First-principles data

1. HfNb$_{2}$O$_{8}$Zr (I$\bar{4}$2m, No. 121): PBEsol lattice constant a 5.021 Å, cell parameter along the c axis 10.10 Å
2. In$_{3}$N$_{7}$Sc$_{4}$ (R$\bar{3}$m, No. 166), $\mathrm{Ti_{Sc}}$ center (site 2 of 2), 25% Ti doping: PBE lattice constant a 3.222 Å, cell parameter along the c axis 55.28 Å, average distance from the dopant site to its 6 nearest neighbors 2.203 Å, relative change in volume per atom -2.774 %
3. HfO$_{8}$Zr$_{3}$ (Amm2, No. 38): PBEsol lattice constant a 3.579 Å, length of lattice vector b 7.155 Å, cell parameter along the c axis 10.33 Å
4. SiSe$_{2}$ (silicon diselenide) (C2/c, No. 15), $\mathrm{Fe_{Si}}$ center, substituted fraction x = 1/12: PBE+D3(BJ) lattice constant a 11.13 Å, length of lattice vector b 5.779 Å, cell parameter along the c axis 5.829 Å, average distance from the dopant site to its 4 nearest neighbors 2.337 Å, relative change in volume per atom -1.519 %